Calculated properties

compound	case	theory	remark	result
low-density amorphous structure of InGaZnO<sub>4</sub> at 4.75 grams per cubic centimetre	Ga atom (bonded to 5 O; 2.97 Å from the defect) at interstitial H (charge -1; as H on metal; nearest metals In at 1.8 Å, Ga at 3.0 Å, Ga at 3.0 Å, In at 3.0 Å and Zn at 3.1 Å)	r2SCAN	such values missed their lab check; a learned potential made the glass; usually not the lowest form at this charge	nuclear quadrupole coupling constant C_Q of ⁷¹Ga -18.7 MHz; EFG asymmetry parameter η 0.43
amorphous Ga-Zn oxide (Ga:Zn = 2:1)	Ga atom (bonded to 4 O at 1.85 to 1.87 Å), defect-free, quenched sample 2	HSE06 on r2SCAN geometries	such values missed their lab check; a learned potential made the glass	nuclear quadrupole coupling constant C_Q of ⁷¹Ga 13.2 MHz
non-crystalline Ga<sub>2</sub>O<sub>3</sub>	Ga atom (bonded to 5 O; 3.83 Å from the defect) at an O vacancy holding one H (charge -1; as H on metal; the missing O was bonded to 3 Ga; nearest metals Ga at 1.6 Å, Ga at 1.6 Å, Ga at 2.1 Å, Ga at 3.3 Å and Ga at 3.4 Å)	LAK on r2SCAN geometries	such values missed their lab check; a learned potential made the glass; metals trap two of the electrons, and in HSE06 such forms are almost never as stable as charge +1	nuclear quadrupole coupling constant C_Q of ⁷¹Ga -15.3 MHz
amorphous indium gallium zinc oxide with an atomic ratio of In:Ga:Zn = 1:2:1	Ga atom (bonded to 4 O at 1.83 to 1.89 Å), melt-quench model no. 3, without defects	r2SCAN	such values missed their lab check; a learned potential made the glass	nuclear quadrupole coupling constant C_Q of ⁷¹Ga 18.7 MHz; EFG asymmetry parameter η 0.50
gallium zinc oxide (amorphous, 5 Ga per 1 Zn)	Ga atom (bonded to 5 O; 3.31 Å from the defect) at an O vacancy holding one H (charge -1; as H on metal; the missing O was bonded to 2 Ga and 2 Zn; nearest metals Ga at 1.4 Å, Ga at 1.7 Å, Ga at 2.1 Å, Ga at 3.0 Å and Ga at 3.6 Å)	LAK on r2SCAN geometries	such values missed their lab check; a learned potential made the glass; metals trap two of the electrons, and in HSE06 such forms are almost never as stable as charge +1	nuclear quadrupole coupling constant C_Q of ⁷¹Ga -31.0 MHz
gallium zinc oxide (amorphous, 1 Ga per 1 Zn)	Ga atom (bonded to 4 O at 1.83 to 1.92 Å) (the higher in coupling of 2 such), melt-quench model no. 2, without defects	r2SCAN with semicore states	such values missed their lab check; a learned potential made the glass	nuclear quadrupole coupling constant C_Q of ⁷¹Ga 20.4 MHz
amorphous In-Ga-Zn oxide (In:Ga:Zn = 1:3:6)	Ga atom (bonded to 4 O; 3.20 Å from the defect) at an O vacancy (charge 0; the missing O was bonded to 1 In, 2 Ga and 1 Zn; nearest metals Ga at 1.7 Å, Ga at 1.7 Å, Zn at 1.8 Å, In at 2.7 Å and Ga at 3.2 Å)	r2SCAN	such values missed their lab check; a learned potential made the glass	nuclear quadrupole coupling constant C_Q of ⁷¹Ga 8.4 MHz; EFG asymmetry parameter η 0.76
amorphous indium gallium zinc oxide with an atomic ratio of In:Ga:Zn = 1:3:2	Ga atom (bonded to 4 O; 3.85 Å from the defect) at an O vacancy (charge 0; the missing O was bonded to 2 Ga and 1 Zn; nearest metals Ga at 1.5 Å, Ga at 1.8 Å, Zn at 2.7 Å, Ga at 3.4 Å and Zn at 3.5 Å)	r2SCAN	such values missed their lab check; a learned potential made the glass	nuclear quadrupole coupling constant C_Q of ⁷¹Ga -17.6 MHz; EFG asymmetry parameter η 0.51
gallium zinc oxide (amorphous, 1 Ga per 2 Zn)	Ga atom (bonded to 4 O; 3.44 Å from the defect) at interstitial H (charge -1; as H on metal; nearest metals Zn at 1.6 Å, Zn at 1.7 Å, Zn at 2.9 Å, Ga at 3.0 Å and Zn at 3.2 Å)	HSE06 on r2SCAN geometries	such values missed their lab check; a learned potential made the glass; usually not the lowest form at this charge	nuclear quadrupole coupling constant C_Q of ⁷¹Ga 16.5 MHz
amorphous indium gallium zinc oxide with an atomic ratio of In:Ga:Zn = 4:2:3	Ga atom (bonded to 4 O; 2.90 Å from the defect) at an O vacancy (charge +2; the missing O was bonded to 1 In, 1 Ga and 2 Zn; nearest metals Zn at 2.3 Å, Zn at 2.3 Å, Ga at 2.9 Å, Ga at 3.2 Å and In at 3.7 Å)	HSE06 on r2SCAN geometries	such values missed their lab check; a learned potential made the glass; includes a lasting rearrangement of the glass	nuclear quadrupole coupling constant C_Q of ⁷¹Ga 12.2 MHz
amorphous indium gallium zinc oxide with an atomic ratio of In:Ga:Zn = 1:1:4	Ga atom (bonded to 4 O; 3.53 Å from the defect) at an O vacancy holding one H (charge -1; as H on metal; the missing O was bonded to 1 In and 3 Zn; nearest metals Ga at 1.5 Å, In at 1.8 Å, Zn at 2.5 Å, Zn at 2.6 Å and Zn at 3.3 Å)	LAK on r2SCAN geometries	such values missed their lab check; a learned potential made the glass; metals trap two of the electrons, and in HSE06 such forms are almost never as stable as charge +1	nuclear quadrupole coupling constant C_Q of ⁷¹Ga -13.1 MHz